Computed values

Within r2SCAN meta-GGA, CdZn4Te5 (I-4) is found to have a bulk modulus of 48 GPa.
Within r2SCAN meta-GGA, Ba₂Zn₃In₅ (Ibam) is found to have a bulk modulus of 45 GPa.
K₄GaAl₂Si₃O₁₂Br (Cc) was studied in r2SCAN meta-GGA, where its bulk modulus equals 81 GPa.
Within r2SCAN meta-GGA, monoclinic Ag₃VO₄ is found to have a bulk modulus of 71 GPa.
Ba₂MgCd₆ (P3̄m1) was studied in r2SCAN meta-GGA, where its bulk modulus equals 34 GPa.
Within r2SCAN meta-GGA, CuPt₂S₄ (P2/m) is found to have a bulk modulus of 101 GPa.
Hf₂Zr₂C₃O (C2/m) was studied in r2SCAN meta-GGA, where its bulk modulus equals 232 GPa.
BaTiF6 (Fm-3m) was studied in r2SCAN+U+rVV10, where its bulk modulus equals 46 GPa.
VB₂O₄ (P2₁/c) was studied in r2SCAN+U, where its bulk modulus equals 190 GPa.
Hf₂CBi (P6₃/mmc) was studied in r2SCAN meta-GGA, where its bulk modulus equals 136 GPa.
Within r2SCAN+rVV10, HgCd₄Te₅ (I4̄) is found to have a bulk modulus of 43 GPa.
Mn2Pd4AlSn (R-3m) was studied in r2SCAN meta-GGA, where its bulk modulus equals 145 GPa.
V₅Al₂C₃ (R3̄m) was studied in r2SCAN meta-GGA, where its bulk modulus equals 200 GPa.
Within r2SCAN meta-GGA, SrAgGe₂ (Pnma) is found to have a bulk modulus of 58 GPa.
Within r2SCAN+rVV10, KIn₅S₈ (C2/m) is found to have a bulk modulus of 48 GPa.
PbSe₃ (P2₁/m) was studied in r2SCAN+rVV10, where its bulk modulus equals 20 GPa.